First-principles data

Within SevenNet-l3i5 (machine-learned potential), Ni3Sn-type LaAl3 (P63/mmc) is found to have a highest Γ-point phonon frequency of the simulation cell of 275.5 cm-1.
F7SiTl3 (P4/mbm) was studied in PET-MAD-S 1.6 (machine-learned potential), where its highest Γ-point phonon frequency of the simulation cell equals 728.6 cm-1.
Within DFT (PBEsol), Br6CdCs2Hg (Fm-3m) is found to have a highest Γ-point phonon frequency of the simulation cell of 176.3 cm-1.
AgCuI4Na2 (P-42m) was studied in PBE+D3 (remark: doubtful), where its highest Γ-point phonon frequency of the simulation cell equals 377.9 cm-1.
CsNaSe (F-43m) was studied in DFT (r2SCAN), where its highest Γ-point phonon frequency of the simulation cell equals 119.3 cm-1.
AlInN8Sc2Y4 (Pm) was studied in MACE-MPA-0 (machine-learned potential), where its highest Γ-point phonon frequency of the simulation cell equals 594.8 cm-1 and its Y2ScAlN4–Y2ScInN4 mixing energy (R3m endmembers as reference) equals 5.052 meV/atom.
Within SevenNet-l3i5 (machine-learned potential), AlN2Sc (C2/m) is found to have a highest Γ-point phonon frequency of the simulation cell of 703.1 cm-1.
AlScO3 (C2/m) was studied in SevenNet-l3i5 (machine-learned potential), where its highest Γ-point phonon frequency of the simulation cell equals 752.1 cm-1.